Simulation summary

We ran rev-vdW-DF2 on the reaction HfH(cyclo[CCHCHCHCH])CpCl* → HfH(cyclo[CCHCHCHCH])Cl* + (Cp)* on Hf/N-terminated HfN(100) (remark: this method missed its lab check; the barrier may be far too high, as the path may not begin at the reactant's lowest pose; the saddle is mainly another motion than the bond's breaking) and found that its Ea from the adsorbed reactant is 0.84 eV.
We ran r2SCAN+rVV10 on a surface Mo atom (bonded to 10 Mo, and to Br of the adsorbate; level with the adsorbate-free surface's top heavy atom; one of 6 alike) beside intact adsorbed TiBr4 on uncovered (110) face of molybdenum (adsorbate coverage of 0.89 per nm²) (remark: partly dissociated, with a bond stretched by over 18%; at best metastable, as a reacted form is lower) and found that its minimum Mo–Mo bond length is 2.66 angstrom, its longest Mo-Mo bond distance is 3.17 angstrom and its distance from surface Mo to the bonded Br atom of the adsorbate is 2.84 angstrom.
We ran r2SCAN on r2SCAN+rVV10 geometries on an N atom (in C6H16HfN2O; bonded to 2 C and Hf; N-C 1.45 Å, N-Hf 2.05 Å) of the adsorbed product of the step O-Hf(NEtMe)3* + O → O-HfO(NEtMe)2* + NEtMe (earlier: Hf(NEtMe)4 binds at O-H and loses NEtMe as HNEtMe) on α-cristobalite SiO2(101) surface with 4.9 single silanol groups per nm² (adsorbate coverage of 0.61 per nm²) (remark: the product may have lower forms) and found that its N Bader charge (ground state) is -1.23 e, its N Bader charge (core-hole state, incl. hole charge) is -1.21 e, its ground-state spin moment localized on N is 0.21 μB, its μ_spin(N) with the core hole is 0.01 μB and its Bader electron gain ΔN of the adsorbate in response to core ionization (overestimates the transferred charge) is 0.14.
We ran DFT-r2SCAN on the titanium–yttrium complex (Ti_Zr–Y_Zr) in monoclinic zirconium(IV) oxide in #14 (defect charge of -1) (remark: such values missed their lab check) and found that its initial-state chemical shift of the oxygen 1s binding energy for one atom 3.1 Å from the centre of the defect, referenced to the perfect lattice is -0.39 eV, its initial-state O 1s core-level binding-energy shift relative to the perfect crystal (single atom 3.2 Å from the defect center, lower value of the 2 inequivalent sites at that distance) is -0.54 eV, its O 1s BE(defective) − BE(pristine), initial state only, single atom, higher-valued of 2 kinds of site at 3.2 Å from the defect centre is -0.16 eV, its initial-state chemical shift of the oxygen 1s binding energy for one atom 3.6 Å from the centre of the defect, referenced to the perfect lattice is -0.14 eV, its initial-state chemical shift of the oxygen 1s binding energy for one atom 3.8 Å from the centre of the defect, referenced to the perfect lattice is -0.35 eV and its initial-state chemical shift of the oxygen 1s binding energy for one atom 4.1 Å from the centre of the defect, referenced to the perfect lattice is -0.22 eV.